DFT results

formula & space group & system & functional & minimum optical phonon frequency ω$_{min}$ at the Γ point (imaginary modes negative) [cm⁻¹] \\
\hline
Ba2 Li2 S5 Zr1 & C2/m & +0.5% biaxial strain parallel to (001) & PBEsol & 39.50 \\
As1 Ta3 & Pm$\bar{3}$n & in the unit cell of V$_{3}$As & PBEsol & 158.7 \\